Calculated properties

* trinickel silicide (Ni3Si) (space group Pm-3m, #221), ordered fcc (L1_2), tensile axis ∥ [110], σij = 0 except for the axial component: r²SCAN (remark: past the first instability in r2SCAN) separation of the nickel–silicon neighbours most extended by the load at 5% applied tensile strain 2.571 Å, separation of the nickel–silicon neighbours most extended by the load at 7.5% applied tensile strain 2.632 Å, separation of the nickel–silicon neighbours most extended by the load at 8.1% applied tensile strain 2.647 Å, separation of the nickel–silicon neighbours most extended by the load at 8.8% applied tensile strain 2.663 Å, separation of the nickel–silicon neighbours most extended by the load at 9.3% applied tensile strain 2.676 Å, separation of the nickel–silicon neighbours most extended by the load at 10% applied tensile strain 2.693 Å